DFT results

Task: estimate the PBEsol result for Ta₃Pt (Pm3̄n).
Answer: lowest optical-branch frequency at the BZ center (negative for an imaginary mode) 65.39 cm⁻¹

Q: What does rVV10 give for NiPTe (P3m1)?
A: The formation energy per atom is -0.06 eV/atom.